{"compound": "Ir2SbSn2Zr", "space_group": "P3m1, no. 156", "system": "(0001)-oriented surface", "method": "r²SCAN", "surface formation energy [J m-2]": 0.73}
{"compound": "AsCaNa", "space_group": "F-43m, no. 216", "method": "HSE", "V/N [Å³ per atom]": 27.8}
{"compound": "CoFeSi", "space_group": "P-3m1, no. 164", "system": "transition: Curie", "method": "PBE force theorem, mean field", "Curie temperature TC in the mean-field approximation (force theorem) [K]": 1082}
{"compound": "CoO (cobalt(II) oxide)", "space_group": "P-3m1, no. 164", "method": "r2SCAN+U", "calculated density [g/cc]": 6.28, "energy above the lowest-energy combination of other phases [meV per atom]": 54, "density of states at the Fermi energy [per eV per atom]": 0.11, "experimental value": "CoO (cubic, Fm-3m): density 6.45 g/cm³ (298 K)"}
{"compound": "BiFeO6Sr2", "space_group": "I4/m, no. 87", "method": "r2SCAN+U", "V/N [Å³ per atom]": 13.2}
{"compound": "K2SiO3", "space_group": "Cmcm", "method": "r²SCAN", "calculated density [g/cc]": 2.59, "energy above the lowest-energy combination of other phases [meV per atom]": 20, "atomization energy per atom [eV atom⁻¹]": 5.00, "experimental value": "K2SiO3 (orthorhombic): density 2.417 g/cm³"}
{"compound": "Cu2SnTi", "space_group": "Fm-3m, no. 225", "method": "r²SCAN", "V/N [Å³ per atom]": 15.0}
{"compound": "NiP2 (nickel diphosphide)", "space_group": "P21/c, no. 14", "method": "r²SCAN", "ΔHf [eV atom⁻¹]": -0.43, "experimental value": "NiP2 (C2/c): formation enthalpy -40 kcal/mol (298 K)"}
{"compound": "As2La2Mg", "space_group": "P4/mbm, no. 127", "method": "r²SCAN", "ΔHf [eV atom⁻¹]": -1.33}
{"compound": "As3U2", "space_group": "P4/nmm, no. 129", "method": "GGA-PBE", "calculated density [g/cc]": 10.34, "energy above the lowest-energy combination of other phases [meV per atom]": 71, "atomization energy per atom [eV atom⁻¹]": 4.95, "density of states at the Fermi energy [per eV per atom]": 1.94}
{"compound": "BiPb3", "space_group": "Pmm2, no. 25", "method": "r²SCAN", "V/N [Å³ per atom]": 31.3}
{"compound": "F6K2NiPd", "space_group": "I4/m, no. 87", "method": "r2SCAN+U", "ΔHf [eV atom⁻¹]": -2.40}
{"compound": "TiRhSi", "space_group": "Pnma", "method": "r²SCAN", "calculated density [g/cc]": 6.91, "atomization energy per atom [eV atom⁻¹]": 5.96, "density of states at the Fermi energy [per eV per atom]": 0.84}
{"compound": "B6Mn2O11", "space_group": "P4bm, no. 100", "system": "double counting: following, kelvin: 600", "method": "PBEsol+DMFT at 600 K", "minimum of the magnetic-ion character at the VBM and at the CBM (DMFT, 0 if gapless or if the gap is set by a wide band) [%]": 58, "mean persistent Mn moment (DMFT) [μB]": 4.9}
{"compound": "Ag2AlLi", "space_group": "Fm-3m, no. 225", "method": "r²SCAN", "calculated density [g/cc]": 6.68, "atomization energy per atom [eV atom⁻¹]": 2.95, "density of states at the Fermi energy [per eV per atom]": 0.26}
{"compound": "Co9P4", "space_group": "Pm-3m, no. 221", "method": "r²SCAN", "V/N [Å³ per atom]": 10.9}